Mg2LaZn2Sn2, (11-20) slab, approximately 9 Å thick, indexed in the ordered unit cell, with Cd on the outermost Mg sites | HSE06 hybrid DFT (remark: doubtful: the cells may differ in a second way, such as a distortion that only some of them made, so their differences needn't come from the stated change) | density of states within about 0.2 eV of the Fermi level 0.267 states/eV per atom
MgY2Al (space group P4/mmm) | TASK | density of states within about 0.4 eV of the Fermi level 0.567 states/eV per atom
K2In2AsP (space group P-1) | BEEF-vdW | mean electron mass 0.20 electron masses
InGaSeTe (space group P3m1), sheet, 2 layers | HSE06+D3 | theoretical smallest direct gap 0.941 eV
ZnPS3, 2D form | HSE06 hybrid DFT | ionization potential 7.2 eV
SnS2 (space group I41/amd), Be substituting for Sn, 1 in 8 | MACE-MPA-0 (machine-learned potential) | substitution energy 0.9 eV
Sc3CoCu2 (space group Cmmm), (010) face, 13.4 Å thick layer | DFT (PBEsol) | work function 3.6 eV
CaLaAsSe (space group R3m), (11-20) surface, 10.7 Å film | r2SCAN meta-GGA | theoretical smallest direct gap 0.873 eV
ScHfNi (space group Pnma) | PET-OMat-S (machine-learned potential) | volume 19 Å³ per atom
Hg2Zn3Se4Te (space group R3m) | HSE06 hybrid DFT | lattice constant a 4.228 Å | lattice constant c 51.96 Å | density 6.446 g/cm³ | mean distance to the nearest neighbour 2.550 Å | shortest distance between two atoms 2.454 Å
LiCaCoH6, (110) film, about 9 Å thick, with F for the outermost H | DFT (PBEsol) | electron affinity 3.5 eV
AgF (silver(I) fluoride) (space group P63/mmc), (10-10) face, 13.2 Å thick layer | r2SCAN+SOC | surface energy 0.5 J/m²
CuFe2Ge2 (space group Pmma), neutral iron on the germanium site (6-fold site), 30-atom supercell, elemental reference states | PET-OMat-S (machine-learned potential) | defect formation energy 0.9 eV
PdNi2 (space group P-3m1), (10-11) face, 8.8 Å thick layer | r2SCAN meta-GGA | net moment 0.7 μB per atom
WRu (space group Pmma) | MS-B86bl | density of states within about 0.4 eV of the Fermi level 1.041 states/eV per atom
CaPdRuGe2 (space group I-4m2), platinum atom occupying a palladium lattice site, site fraction 1/5 | DFT (PBEsol) | substitution energy -0.2 eV